Computed values

According to DFT (PBE), a P-for-Si substitution (site 2 of 5) in Ge9Si5 (space group Cm) (1/15 substitution) (remark: doubtful: it includes the strain energy of another functional's geometry) has a substitutional energy of 0.52 eV.
At the DFT (PBE) level, B substituting for Si in alpha-cristobalite SiO2 (space group P41212) (1 in 8) shows a substitutional energy of 4.06 eV.
According to SCAN, an In-for-Sr substitution in fluorite-type SrF2 (1/8 substitution) (remark: doubtful: it includes the strain energy of another functional's geometry) has a substitutional energy of 6.43 eV.
According to AM05, a Pt-for-Ru substitution in cubic Laves phase LaRu2 (1/16 substitution) (remark: doubtful: it includes the strain energy of another functional's geometry) has a substitutional energy of -1.81 eV.
According to SevenNet-0 (machine-learned potential), a Ni-for-Pt substitution in L12 YPt3 (1/24 substitution) has a substitutional energy of 0.93 eV.
According to DFT (PBEsol), a Br-for-S substitution in a sheet of GeS (1/16 substitution) (remark: doubtful: it includes the strain energy of another functional's geometry) has a substitutional energy of 0.76 eV.
According to MACE-MPA-0 (machine-learned potential), a Sn-for-As substitution (site 2 of 5) in Al6As5Sb (space group P3m1) (1/20 substitution) has a substitutional energy of 1.72 eV.
According to SevenNet-0 (machine-learned potential), a Se-for-B substitution in hexagonal ReB2 (1/16 substitution) has a substitutional energy of 3.84 eV.
According to SevenNet-l3i5 (machine-learned potential), a F-for-O substitution (site 2 of 6) in CuZnO2 (copper zinc oxide) (space group P3m1) (1/18 substitution) has a substitutional energy of -1.43 eV.
According to DFT (PBEsol), a Cl-for-O substitution (4-fold site) in HfZr2TiO8 (hafnium zirconium titanium oxide) (space group Fmm2) (1/16 substitution) (remark: doubtful: it relaxed to a cell whose proportions differ from the given one's by over 8%) has a substitutional energy of 4.19 eV.
At the DFT (r2SCAN) level, a S-for-Br substitution in Th2N2BrCl (space group P21/m) (1/4 substitution) shows a substitutional energy of 2.13 eV.
At the AM05 level, a Cl-for-C substitution (site 1 of 2) in ε-W2C (1/9 substitution) (remark: doubtful: it includes the strain energy of another functional's geometry) shows a substitutional energy of 5.94 eV.
According to PW91, Br substituting for Se in PdSbSe (space group P213) (1 in 8) (remark: doubtful: it includes the strain energy of another functional's geometry) has a substitutional energy of 0.07 eV.
According to DFT (LDA), an As-for-N substitution (site 2 of 4) in Ga5AlN6 (gallium aluminum nitride) (space group R3) (1/24 substitution) (remark: doubtful: it includes the strain energy of another functional's geometry) has a substitutional energy of 3.74 eV.
At the rev-vdW-DF2 level, a Sb-for-Te substitution (site 2 of 4) in GeBi4Te7 (space group P-3m1) (1/21 substitution) (remark: doubtful) shows a substitutional energy of 1.12 eV.
At the DFT (PBE) level, an O-for-N substitution (site 1 of 2) in Hf3CN2 (space group C2/c) (1/12 substitution) (remark: doubtful) shows a substitutional energy of -1.30 eV.